At the hybrid DFT (HSE06) level, PdNi2AgSn2 (Cmmm, orthorhombic) (biaxially strained by +2.4% in the (100) plane, cell otherwise fixed) shows a computed E_g of 0.00 eV.
At the HSE06+BSE level, Rb2AgAlCl6 (Fm-3m, cubic) shows a binding energy of the first direct exciton of 0.821 eV and an index of refraction at 589 nm (excitons included) of 1.884.
At the optB88-vdW level, Ta2W2Ir (I4/mmm) shows a cell volume per atom of 16.7 A^3/atom.
According to r²SCAN+rVV10, ordered Mg0.5Cd0.25Zn0.25S (Amm2, orthorhombic) has a direction-averaged hole mass m_h (harmonic mean) of 0.626 m0.